Computed values

delafossite LaCuO2 (space group No. 166), point defect Ti_Cu, 1 out of 8
functional: PBEsol+DMFT
largest screened d-shell local moment in the paramagnetic phase: 1.036 μB
largest equal-time local magnetic moment of any d shell: 1.425 μB

TaS2 (space group No. 166), point defect Ni_Ta, 1 out of 8
functional: r2SCAN+D3(BJ)
density of states within about 0.4 eV of the Fermi energy: 0.372 states/eV per atom
electron spin polarization in an energy window around EF: 7.09 %
total spin moment per cell: 2.026 μB
highest spin moment of any atom: 1.335 μB